Q: What does r²SCAN give for Ca3Au4Al4 (Immm, #71)?
A: The intensity reflection coefficient at 450 nm is 46 %, the intensity reflection coefficient at 550 nm is 52 %, the intensity reflection coefficient at 633 nm is 58 % and the intensity reflection coefficient at 650 nm is 59 %.

Q: What does r2SCAN+U+rVV10 give for NaAgMnI4 (I-4, #82)?
A: The mean Na Bader volume is 11.2 Å^3, the mean Ag Bader volume is 26.1 Å^3, the mean Mn Bader volume is 16.5 Å^3 and the mean I Bader volume is 53.2 Å^3.

Q: What does r²SCAN give for CsMn(SCN)3 (P2_1/c, #14)?
A: The shortest C–N bond length is 1.17 Å, the shortest C–S bond length is 1.62 Å, the shortest Mn–N bond length is 2.07 Å and the shortest Cs–N bond length is 3.21 Å.

Q: What does r2SCAN+rVV10 give for cinnabar-type mercury telluride?
A: The electron density-of-states effective mass is 0.39 m0, the conduction-band effective DOS at 300 K is 6.2e+18 cm⁻³, the energy separation to the next conduction band is 0.88 eV, the valence-band hole effective mass is 0.73 m0, the hole density-of-states effective mass is 0.76 m0 and the effective density of states in the valence band at 300 K is 1.7e+19 cm⁻³.
When HgTe (F-43m) is measured, the hole mass is 0.4 m_e (weighted average).

Task: estimate the r²SCAN result for YAgGa2 (Cmcm, #63).
Answer: L* value 80, CIE 1976 a* coordinate -3, b* value 4 and CIELAB chroma 5

Q: What does r²SCAN give for YPdZnSi2 (I-4m2)?
A: The V_zz at the Y nucleus is 1.49 ×10²¹ V/m², the EFG asymmetry parameter η at the Y site is 0.00, the V_zz at the Pd nucleus is -4.28 ×10²¹ V/m², the EFG asymmetry parameter η at the Pd site is 0.00, the magnitude of C_Q(Pd) is 68.4 MHz and the highest nuclear quadrupole resonance frequency of palladium is 20.5 MHz.

Task: estimate the r²SCAN result for Re3Ge7 (Cmcm, #63).
Answer: ε_2^inter(0.5 eV) 4.1, ε_2^inter(0.75 eV) 4.3, ε_2^inter(1 eV) 4.8, ε_2^inter(1.25 eV) 8.1, ε_2^inter(1.5 eV) 11 and ε_2^inter(2 eV) 15

Q: What does r²SCAN give for tetragonal Pt3Al (P4/mbm, #127)?
A: The L* value is 81, the CIE 1976 a* coordinate is 2, the b* value is -4 and the CIELAB chroma is 4.

Task: estimate the r²SCAN result for Pd2Ag2Ga7 (C2/m, #12).
Answer: shortest Pd–Ga bond length 2.49 Å and shortest Ag–Ga bond length 2.77 Å

Task: estimate the r²SCAN result for HfNb6Mo2 (C2/m, #12).
Answer: second-order elastic constant C46 -8.4 GPa

Task: estimate the r²SCAN result for the 99Ru Mössbauer effect in Sc2ZrRu5B2 (P4/mbm, #127).
Answer: average isomer shift relative to Ru metal -0.17 mm/s

Task: estimate the r²SCAN result for GaNpO4(OH)2 (P-1, #2).
Answer: E_f -1.96 eV atom⁻¹

Q: What does r2SCAN shifted to the HSE06 gap give for NaMgAsO4 (Pnma, #62)?
A: The static refractive index n(0) is 1.65, the ε_inf is 2.74, the n(589 nm) is 1.67, the long-wavelength birefringence is 0.044, the birefringence value (Δn) at λ = 589 nm is 0.046 and the constringence is 56.

Task: estimate the r²SCAN result for La2In3Ga (Pmm2).
Answer: In 5p electron count per atom (filled states) 2.2, occupied In 5p band centre relative to E_F -2.19 eV, Ga 4s electron count per atom (filled states) 1.0, occupied Ga 4s band centre relative to E_F -6.64 eV, Ga 4p electron count per atom (filled states) 2.3 and occupied Ga 4p band centre relative to E_F -2.18 eV

Task: estimate the r2SCAN+rVV10 result for K4EuP2S8 (Ibam, #72).
Answer: total magnetic moment per atom 0.47 μ_B/atom

Task: estimate the r2SCAN shifted to the HSE06 gap result for Ho3PON4 (I4/mcm).
Answer: ordinary index n_o at 589 nm (E ⊥ c) 2.48 and RI at 589 nm (along c) 2.50

Q: What does HSE give for K3Lu(PO4)2 (potassium lutetium double phosphate) (P2_1/m, #11)?
A: The computed band gap E_g is 7.06 eV.

Q: What does r²SCAN give for scheelite-type rubidium perrhenate?
A: The effective mass of conduction electrons within the a–b plane is 2.6 m0 and the effective mass of electrons along the crystallographic c axis is 6.6 m0.

Q: What does r²SCAN give for NaGeTeO5 (C2/c, #15)?
A: The Bader partial charge averaged over Na sites is 0.90 e, the Bader partial charge averaged over Ge sites is 2.45 e, the Bader partial charge averaged over Te sites is 2.95 e and the Bader partial charge averaged over O sites is -1.26 e.

Task: estimate the r²SCAN result for CsAlSi3O8 (P-1, #2).
Answer: energy offset between the first and second valence bands 0.09 eV

Q: What does HSE give for Gd(HF)(BF4)2F (P21/m)?
A: The computed min. direct gap is 9.47 eV.

Q: What does r²SCAN give for Li2SrSbH (Cmcm)?
A: The shortest Li–H bond length is 1.85 Å, the shortest Li–Sb bond length is 2.77 Å and the shortest Sr–H bond length is 3.09 Å.

Task: estimate the r2SCAN+rVV10 result for Cs2TlI3 (Immm, #71).
Answer: conduction-band effective mass 0.56 m0

Q: What does r²SCAN give for AgAlSiS4 (I-4, #82)?
A: The B/G is 2.26, the longitudinal sound velocity is 4.74 km/s, the transverse elastic wave velocity v_t is 2.50 km/s, the average acoustic velocity is 2.80 km/s, the Debye characteristic temperature is 297 K and the κ_L,min is 0.69 W/mK.

Q: What does r²SCAN give for BaMo2H8 (Cm, #8)?
A: The Ba 5p electron count per atom (filled states) is 6.0, the occupied Ba 5p band centre relative to E_F is -14.06 eV, the Mo 4d electron count per atom (filled states) is 5.3, the occupied Mo 4d band centre relative to E_F is -3.51 eV, the H 1s electron count per atom (filled states) is 1.2 and the occupied H 1s band centre relative to E_F is -5.43 eV.

Q: What does r²SCAN give for Ba5Ga2Bi (I4/mcm, #140)?
A: The μ_0M is 0.079 T and the spin polarisation P(E_F) is 26 %.

Task: estimate the r²SCAN result for Pd3Pt4Sn (Pmma, #51).
Answer: real part of the dielectric function at 633 nm -11 and imaginary relative permittivity (2nk) at 633 nm 20

Task: estimate the r²SCAN result for Sc2MgHf2 (P-3m1, #164).
Answer: ε_2^inter(0.5 eV) 85, ε_2^inter(0.75 eV) 48, ε_2^inter(1 eV) 45, ε_2^inter(1.25 eV) 31, ε_2^inter(1.5 eV) 23 and ε_2^inter(2 eV) 20

Task: estimate the r2SCAN+rVV10 shifted to the HSE06 gap result for NaPmBr4 (P2/m).
Answer: static refractive index n(0) 1.83, ε_inf 3.34, n(589 nm) 1.87, long-wavelength birefringence 0.070, birefringence value (Δn) at λ = 589 nm 0.080 and constringence 27

Q: What does r²SCAN give for La3MgPd8 (R3m, #160)?
A: The mean Mg Bader volume is 8.4 Å^3, the mean La Bader volume is 21.0 Å^3 and the mean Pd Bader volume is 20.1 Å^3.

Task: estimate the r2SCAN+rVV10 shifted to the HSE06 gap result for SbPO4 (antimony phosphate) (Pnma, #62).
Answer: refractive index along the a axis at 589 nm 1.89, refractive index along the b axis at 589 nm 1.99 and RI at 589 nm (along c) 1.87

Task: estimate the r2SCAN+rVV10 result for C13H14N2O3 (P-1, #2).
Answer: energy offset between the first and second valence bands 0.01 eV